## bare AlN(10-10), ordered monolayer of the phosphonic acid C6H6F9O3P (R-PO(OH)2 → RPO3H* + H*, R = 1H,1H,2H,2H-perfluorohexyl, H* on a surface anion), 3.24 molecules per nm², 1 per cell
r²SCAN+rVV10 on rev-vdW-DF2 geometries results
remark: not checked against measurements; protons moved, so the layer isn't quite the equation's product
monolayer formation energy per molecule from the uncoated substrate and the vapor (negative values favorable): -7.48 eV

## gas-phase insertion reaction of SiF2 with SiH(CH3)3 giving CH3Si(CH3)2SiHF2
ωB97X-D3(BJ) results
entropy of reaction at 298 K and 1 bar: -154.6 J/(mol K)
change in zero-point energy on reaction: 7.4 kJ mol⁻¹

## low-density non-crystalline InGaZnO4 (mass density 5.24 g/cm³), Zn atom (neighbours O at 1.95, 2.03 and 2.09 Å; H at 1.53 Å; nearest metal Zn at 2.96 Å; 1.53 Å from the defect) at an O vacancy with one H 4.2 Å away (charge -1; as H on metal; the missing O was bonded to 2 In and 1 Zn; the metals nearest to the vacant site are In at 1.6 Å, In at 1.8 Å, Zn at 2.2 Å, Zn at 2.6 Å and In at 3.4 Å)
HSE06 on r²SCAN geometries results
remark: such values missed their lab check; a learned potential made the glass; metals trap two of the electrons, and in HSE06 such forms are almost never as stable as charge +1
⁶⁷Zn quadrupolar coupling constant C_Q: -34.5 MHz
η (EFG): 0.59

## monoclinic HfO2 (P21/c), complex of Sc substituting for Hf and La substituting for Hf, charge -1, spin 1/2, about C1 symmetry, nucleus: La with 7 O at 2.23 to 2.47 Å, part of the defect, 2.35 Å from the atom with the most spin
PBEsol on HSE06 geometries results
remark: this charge is never the stable one; the isotropic part lacks core polarization
isotropic part of the ¹³⁹La hyperfine tensor: 124 MHz
b(¹³⁹La) (A∥ = a_iso + 2b): 43.7 MHz

## Zn2SnO4 (P4122) with Mo on 12.5% of the Sn sites (1.5×10²¹ cm⁻³), periodic array of neutral dopants, at the undoped r2SCAN lattice
r2SCAN results
remark: not checked against measurements
mean linear strain ε_lin if the fixed-cell constraint were released: -0.085 %
relative change in lattice parameter c on relaxing the cell: 0.149 %
lattice strain perpendicular to the c axis upon cell relaxation: -0.202 %
relative change in lattice parameter per unit dopant concentration: -0.55 Å^3
calculated change in E_g due only to the lattice strain from the dopants: 0.003 eV

## 6-layer stack of BN in Ab Bc Ab Ca Bc Ca stacking, anion positions in capital letters, lowest atomic plane first
r²SCAN+rVV10 results
distance between neighboring atomic planes at the interface of layers 1 and 2 from the bottom: 3.276 Å
distance between neighboring atomic planes at the interface of layers 2 and 3 from the bottom: 3.263 Å
distance between neighboring atomic planes at the interface of layers 3 and 4 from the bottom: 3.261 Å
distance between neighboring atomic planes at the interface of layers 4 and 5 from the bottom: 3.261 Å
distance between neighboring atomic planes at the interface of layers 5 and 6 from the bottom: 3.274 Å

## a shorted capacitor of tetragonal (P4mm) KNbO3 (001) between Ir-ended IrAl(001) electrodes, 16 cation planes thick, ending in NbO2 below and KO above, CsCl-type IrAl strained to fit the film, abrupt single-domain model, polarized toward the top interface, reached by spontaneous reversal from the opposite polarity
RPBE on r²SCAN+rVV10 geometries results
remark: the same calculation in HSE06 missed its lab check; the electrode is strained by up to 6.1%; sensitive to the k-mesh; carriers spilled into the film in r2SCAN+rVV10, so barriers and fields reflect a pinned band edge, not the interface
E_C − E_F at the interface that the polarisation points away from: 0.05 eV
E_C − E_F at the interface that the polarisation points towards: -0.30 eV
p-type Schottky barrier with polarisation pointing away from the interface: 1.59 eV
Φ_p (P pointing toward the interface): 1.95 eV

## CH3O on Br/Mo(321) at an Br precoverage of 6.3 atoms/nm², simulation cell of 1.11 nm² in the surface plane
rev-vdW-DF2 results
net Bader charge of the adsorbate: -0.55 e
ΔWF on adsorption: -0.23 eV
wavenumber of the stiffest harmonic adsorbate mode: 3021 cm^-1

## In-Zn-O in the amorphous phase (In:Zn at. ratio 1:2), O atom (bonded to 5 Zn; 3.61 Å from the defect) at interstitial H (charge +1; as a hydroxyl; nearest metals Zn at 2.4 Å, Zn at 2.5 Å, In at 2.7 Å, In at 2.7 Å and Zn at 3.0 Å)
r2SCAN results
remark: not checked against measurements; a learned potential made the glass; without the cell's charged background, about 0.2 eV higher per unit of positive charge; with the core hole its sign may differ
initial-state oxygen 1s core-electron binding energy minus its mean value in the film without defects: 0.61 eV
initial-state chemical shift of the O 1s XPS binding energy from the same atom's defect-free value: 0.05 eV

## adsorbate-free Nb(110) surface, ordered monolayer of the carboxylic acid C7H6O2 (R-COOH → RCOO* + ½ H2, R = phenyl), Γ = 3.72 molecules nm⁻², 2/cell
optB88-vdW on rev-vdW-DF2 geometries results
remark: this kind of calculation missed its lab check; such changes were mostly too negative; noisy by about 0.05 eV; a carboxylate has bent over, and binds through its carbon too
work function change upon coating: -1.08 eV

## Si, complex of Zn on a lattice site and Bi on a lattice site, charge 0, spin 1/2, about Cs symmetry, nucleus: Si with 3 Si at 2.33 to 2.35 Å and 1 Bi at 2.63 Å, 6.25 Å from the atom with the most spin
HSE06 results
remark: probably depends on the cell's size; the isotropic part lacks core polarization
²⁹Si HFC A_xx (principal value of smallest magnitude): 1.73 MHz
intermediate-magnitude principal value of the ²⁹Si hyperfine tensor: 1.82 MHz
²⁹Si A-tensor eigenvalue of greatest magnitude: -9.42 MHz

## zinc-blende GeSi, Co substituting for Si, ordered structure, neutral charge state with 1 unpaired electron
r2SCAN results
remark: rough, as its electronic state depends on the k-points
off-center displacement of Co: 0.02 Å

## diamond(100)-(2×1), with one H on each dimer atom, after replacing 11.9 H per nm² by Br, lateral cell area of 1.01 nm²
r²SCAN+rVV10 results
remark: a rebuilt layer, which a real surface needn't reach
pre-modification mean Bader charge of surface C that becomes bonded to 1 added Br: 0.00 e
mean QTAIM (Bader) atomic charge of surface C in the modified surface, 1 added Br attached: -0.03 e
mean C–C back-bond length before modification, for back bonds that stay intact, surface C bonded to 1 of the added Br: 1.519 Å
final mean length of surviving C–C back bonds at surface C coordinated by 1 added Br: 1.545 Å

## BAs:Zn (F-43m, [Zn] = 2.3×10²¹ cm⁻³, 6.25% of the B sublattice), neutral dopants in a periodic supercell, undoped r2SCAN lattice parameters, without SOC
r2SCAN results
remark: not checked against measurements
VBM shift upon doping, with host-core alignment: 0.385 eV
unfolded spectral weight of the valence band maximum: 82 %
Zn-projected weight of the valence-band edge: 7.5 %
shift of the conduction band minimum on doping, referenced to the host atomic cores: 0.152 eV
conduction-band-edge spectral weight after doping: 94 %
atom-projected weight of Zn at the conduction band edge E_C: 3.5 %

## In-Ga-O in the amorphous phase (In:Ga at. ratio 1:5), O atom (bonded to 1 In and 2 Ga; to 1 In and 3 Ga without the defect; 3.66 Å from the defect) at interstitial H (charge -1; as H on metal; nearest metals Ga at 1.5 Å, Ga at 2.6 Å, Ga at 2.7 Å, In at 2.8 Å and Ga at 3.1 Å)
LAK on r²SCAN geometries results
remark: such values missed their lab check; a learned potential made the glass; usually not the lowest form at this charge; includes a lasting rearrangement of the glass
C_Q(¹⁷O): 3.12 MHz

## In-Zn-O in the amorphous phase (In:Zn at. ratio 1:5), O atom (of a hydroxyl; neighbours Zn at 2.01 Å (which has 4 O), Zn at 2.10 Å (5 O), Zn at 2.11 Å (4 O); H at 0.974 Å; 0.97 Å from the defect) at interstitial H (charge -1; as a hydroxyl; nearest metals Zn at 2.4 Å, Zn at 2.4 Å, Zn at 2.6 Å, Zn at 2.8 Å and In at 2.9 Å)
HSE06 on r²SCAN geometries results
remark: such values missed their lab check; a learned potential made the glass; it may ionize in a larger cell; metals trap two of the electrons, and in HSE06 such forms are almost never as stable as charge +1
C_Q(¹⁷O): -5.99 MHz
η (EFG): 0.44